- KAg2 (Imma), on the lattice of KIn2: r²SCAN lowest ω_opt(Γ) (< 0 if imaginary) -33.19 cm^-1
- Zn3HgSe2Te2 (P3m1), +1.5% uniaxial strain along [11-20]: Stillinger-Weber (force field) lowest ω_opt(Γ) (< 0 if imaginary) 35.00 cm^-1
- InAlN2 (P-4m2), at 1.5 GPa: GGA-PBEsol lowest ω_opt(Γ) (< 0 if imaginary) 201.7 cm^-1
- TaPt (Pmma): HSE lowest ω_opt(Γ) (< 0 if imaginary) 49.54 cm^-1
- ZrAuZn4 (P6/mmm): GGA-PBEsol lowest ω_opt(Γ) (< 0 if imaginary) 67.66 cm^-1
- Ag3Pd5 (Cmmm), +1.6% uniaxial strain along [010]: HSE lowest ω_opt(Γ) (< 0 if imaginary) 81.45 cm^-1
- Nb3HfCN2 (Imm2): MACE-MPA-0 (machine-learned potential) lowest ω_opt(Γ) (< 0 if imaginary) 107.2 cm^-1
- Ba2GaNbO6 (Fm-3m), +1.5% biaxial strain in the (111) plane: r²SCAN lowest ω_opt(Γ) (< 0 if imaginary) 122.2 cm^-1, one-third of the trace of the high-frequency dielectric tensor 4.729, directionally averaged long-wavelength refractive index 2.175, birefringence Δn (ne − no) -0.012
- CrB-type VB, -2.4% uniaxial strain along [010], other dimensions held: r²SCAN lowest ω_opt(Γ) (< 0 if imaginary) 285.0 cm^-1
- CaAuRuSi2 (I-4m2): r²SCAN lowest ω_opt(Γ) (< 0 if imaginary) 111.3 cm^-1
- CdLiKS2 (P3m1): PET-MAD-S 1.6 (machine-learned potential) lowest ω_opt(Γ) (< 0 if imaginary) 80.91 cm^-1, lattice thermal conductivity at 300 K, averaged over x, y and z 2.139 W m-1 K-1, lattice thermal conductivity κ⊥ (normal to c) at 300 K 2.462 W m-1 K-1, κph ∥ c at 300 K 1.495 W m-1 K-1, average κL at 300 K (isotopically pure) 2.154 W m-1 K-1
- TaZrC (P21/m): SevenNet-0 (machine-learned potential) lowest ω_opt(Γ) (< 0 if imaginary) 116.3 cm^-1
- Au4Al3 (Immm), on the lattice of Pd4Al3: GGA-PBEsol lowest ω_opt(Γ) (< 0 if imaginary) 51.88 cm^-1
- CsGeBr3 (Pnma): HSE lowest ω_opt(Γ) (< 0 if imaginary) -84.74 cm^-1
- PbSi3CGe3 (Amm2): DFT-LDA lowest ω_opt(Γ) (< 0 if imaginary) 52.96 cm^-1
- MgLa2SnO6 (R-3): r²SCAN lowest ω_opt(Γ) (< 0 if imaginary) -29.37 cm^-1, one-third of the trace of the high-frequency dielectric tensor 4.280, directionally averaged long-wavelength refractive index 2.069, birefringence Δn (ne − no) -0.076
- alpha-SnS, -0.75% uniaxial strain along [010]: HSE lowest ω_opt(Γ) (< 0 if imaginary) 38.14 cm^-1
- ordered AlP0.25As0.75 (R3m), at 4 GPa: r²SCAN lowest ω_opt(Γ) (< 0 if imaginary) 62.92 cm^-1, lattice thermal conductivity at 300 K, averaged over x, y and z 65.18 W m-1 K-1, lattice thermal conductivity κ⊥ (normal to c) at 300 K 72.29 W m-1 K-1, average κL at 300 K (isotopically pure) 65.18 W m-1 K-1
- MgCaRb2As2 (P-4m2), on the lattice of Rb2CaMgSb2: GGA-PBEsol lowest ω_opt(Γ) (< 0 if imaginary) 45.96 cm^-1
- InCu2 (Cmcm), at 4 GPa: HSE lowest ω_opt(Γ) (< 0 if imaginary) 76.93 cm^-1
- SnCd5S4Se2 (P-3m1), on the lattice of Pb5SnS4Se2: PET-OMAD-S (machine-learned potential) lowest ω_opt(Γ) (< 0 if imaginary) -115.5 cm^-1
- B2PAs (P-4m2): DFT-LDA lowest ω_opt(Γ) (< 0 if imaginary) 250.4 cm^-1
- CdBeSeTe (Pmm2), +1% uniaxial strain along [001]: GGA-PBEsol lowest ω_opt(Γ) (< 0 if imaginary) 64.24 cm^-1
- AlSiCN (P3m1), +1.5% biaxial strain in the (11-20) plane: r²SCAN lowest ω_opt(Γ) (< 0 if imaginary) 255.4 cm^-1, lattice thermal conductivity at 300 K, averaged over x, y and z 249.4 W m-1 K-1, lattice thermal conductivity κ⊥ (normal to c) at 300 K 279.7 W m-1 K-1, κph ∥ c at 300 K 188.8 W m-1 K-1, average κL at 300 K (isotopically pure) 256.7 W m-1 K-1